{"compound": "wurtzite GaN", "space_group": "P63mc", "system": "interstitial Fe, charge +3, spin 5/2, about C3v symmetry, nucleus: N with 4 Ga at 1.96 to 2.02 Å, 2.53 Å from the atom with the most spin, mean of 3 alike", "method": "DD-PBE0 on HSE06 geometries", "¹⁴N isotropic hyperfine coupling constant [MHz]": 2.69, "¹⁴N anisotropic hyperfine constant b (A∥ = a + 2b) [MHz]": 1.06, "¹⁴N quadrupole coupling constant e²qQ/h [MHz]": -0.82, "net spin within the atom's Voronoi cell [electrons]": 0.078}
{"compound": "beta-silicon nitride", "space_group": "#176", "system": "Ge–vacancy complex (GeSi–VSi), charge -1, spin 1/2, about C1 symmetry, nucleus: N with 3 Si at 1.74 to 1.75 Å, 2.6 Å from the atom with the most spin", "method": "PBEsol on HSE06 geometries", "¹⁴N isotropic hyperfine coupling constant [MHz]": 8.36, "¹⁴N anisotropic hyperfine constant b (A∥ = a + 2b) [MHz]": 5.85, "¹⁴N quadrupole coupling constant e²qQ/h [MHz]": -1.54, "net spin within the atom's Voronoi cell [electrons]": 0.111}